DFT results

With GGA-PBEsol, we obtain for a neutral P vacancy (site 4 of 4) in InGa5P6 (Cm) (36-atom cell) a mean outward shift of the defect site's first shell of neighbours of -0.140 Å and a largest shift of a host atom of 0.490 Å.

Calculations on a neutral missing tungsten atom in CHfW (P3m1) (27-atom cell) with GGA-PBEsol yield a mean outward shift of the defect site's first shell of neighbours of 0.057 Å and a largest shift of a host atom of 0.071 Å.

Calculations on a neutral Al-on-In antisite (site 1 of 2) in Sc2In2AlN5 (R3m) (40-atom cell) with GGA-PBEsol yield a mean outward shift of the defect site's first shell of neighbours of -0.134 Å and a largest shift of a host atom of 0.140 Å.

With GGA-PBEsol, we obtain for a neutral sulfur-on-tellurium antisite defect (site 2 of 3) in Mg2S3Te3Zn4 (P3m1) (36-atom cell) a mean outward shift of the defect site's first shell of neighbours of -0.236 Å and a largest shift of a host atom of 0.324 Å.

With LDA, we obtain for a neutral missing nitrogen atom (site 1 of 2) in CHf5N4 (R-3m) (30-atom cell) a mean outward shift of the defect site's first shell of neighbours of 0.060 Å and a largest shift of a host atom of 0.077 Å.

With GGA-PBEsol, we obtain for a neutral missing gallium atom (site 6 of 6) in AsGa6P5 (P3m1) (36-atom cell) a mean outward shift of the defect site's first shell of neighbours of -0.331 Å and a largest shift of a host atom of 0.369 Å.

With GGA-PBEsol, we obtain for a neutral Ba vacancy (site 3 of 3) in Ba4Ta2O9 (P63/m) (30-atom cell) a mean outward shift of the defect site's first shell of neighbours of -0.062 Å and a largest shift of a host atom of 1.273 Å.

Calculations on a neutral missing chlorine atom in K2PtCl4 (potassium tetrachloroplatinate) (P4/mmm) (28-atom cell) with r²SCAN yield a mean outward shift of the defect site's first shell of neighbours of 0.005 Å and a largest shift of a host atom of 0.157 Å.